DFT results

[DFT-HSE06] monoclinic hafnium oxide, C-H pair (C_O–Hᵢ), 4-fold Hf-coordinated O site, mean distance 2.20 Å, total magnetic moment 1 μB for q = -2 and 0 μB for q = -3 (remark: one charge is never the lowest (negative U); the pair isn't bound at some charges; such values missed their lab check): free-to-bound emission linewidth at 0 K (electron capture in charge state -2) = 0.50 eV